Simulation summary

Within mBEEF, CoNiS<sub>2</sub> (space group P-4m2) (+1.5% uniaxial deformation along [100]) is found to have a density of states within about 0.4 eV of the Fermi energy of 0.685 states/eV per atom, a spin polarisation in the vicinity of the Fermi level of 7.57 % and a maximum site-projected spin moment of 1.962 μ_B.
Within PET-MAD-S 1.6 (machine-learned potential), K2SrMgP2 (space group P-4m2) is found to have an elastic stiffness constant C<sub>44</sub> of 9.27 GPa, a Hill-averaged Poisson ratio of 0.278, a longitudinal sound velocity v<sub>l</sub> (polycrystalline) of 4.491 km/s, a polycrystalline transverse sound velocity of 2.489 km/s and a Debye temperature from elastic constants of 264.8 K.
NbWS<sub>2</sub>Se<sub>2</sub> (space group P-6m2) was studied in r2SCAN+D3(BJ), where its density of states within about 0.2 eV of the Fermi energy equals 0.436 states/eV per atom.
Pt<sub>2</sub>ScLaGe<sub>2</sub> (space group P-3m1) was studied in GGA-PBEsol, where its density of states within about 0.2 eV of the Fermi energy equals 0.376 states/eV per atom, its polycrystalline shear modulus in the Voigt-Reuss-Hill approximation equals 55.95 GPa, its E<sub>Hill</sub> equals 145.9 GPa, its elastic stiffness constant C<sub>11</sub> equals 247.9 GPa, its elastic stiffness constant C<sub>12</sub> equals 118.8 GPa and its elastic stiffness constant C<sub>13</sub> equals 66.36 GPa.
ZnHgBe2S4 (space group P3m1) was studied in HSE06 hybrid DFT, where its computed smallest direct gap equals 2.092 eV.
Within optB88-vdW, NiSiGe (space group F-43m) (with the lattice vectors of NiAlGe) is found to have a computed energy band gap of 0.00 eV.
Within SevenNet-l3i5 (machine-learned potential), RhNb<sub>2</sub>Ta<sub>3</sub> (space group P4/mmm) (remark: without LO-TO splitting) is found to have a top zone-centre optical mode of 196 cm-1.
K2Ag2SeTe (space group P-6m2) was studied in r2SCAN meta-GGA, where its lowest zone-center optical phonon frequency (negative if imaginary) equals 41.06 cm-1.
Zr<sub>3</sub>Y<sub>3</sub>Sb<sub>2</sub>As<sub>4</sub> (space group P-1) was studied in vdW-DF3-opt1, where its density of states within about 0.4 eV of the Fermi energy equals 0.438 states/eV per atom.
PdBaO<sub>3</sub> (space group P6<sub>3</sub>mc) (-1.2% uniaxial deformation along [11-20]) was studied in GGA-PBEsol, where its lowest zone-center optical phonon frequency (negative if imaginary) equals 82.39 cm-1, its average ε<sub>∞</sub> equals 5.750 and its polarization-averaged long-wavelength refractive index equals 2.398.
TiWSiC<sub>3</sub> (space group P3m1) was studied in GGA-PBEsol, where its lowest zone-center optical phonon frequency (negative if imaginary) equals 69.72 cm-1.
PbBa<sub>2</sub>F<sub>6</sub> (space group Immm) was studied in HSE06 hybrid DFT, where its computed energy band gap equals 6.34 eV.